With LDA, we obtain for monoclinic Mg<sub>3</sub>Hf<sub>2</sub>ZrN<sub>6</sub> [C2/m, no. 12] (remark: doubtful: it includes the strain energy of another functional's geometry) an alloy formation enthalpy from the R-3m parent compounds MgHfN<sub>2</sub> and MgZrN<sub>2</sub> of 0.309 meV atom⁻¹.